Calculated properties

low-density amorphous structure of InGaZnO₄ at 5.53 grams per cubic centimetre, O atom (bonded to 1 Ga and 3 Zn at 1.88 to 2.04 Å), quenched sample no. 8, free of defects / LAK on r2SCAN geometries (remark: such values missed their lab check; a learned potential made the glass) / ¹⁷O quadrupolar coupling constant C_Q -1.89 MHz